{"compound": "neptunium gold antimonide (Np2AuSb4)", "space_group": "P-4m2, No. 115", "method": "r²SCAN+rVV10", "mean Bader charge (Np) [e]": 1.46, "mean Bader charge (Au) [e]": -0.94, "mean Bader charge (Sb) [e]": -0.50}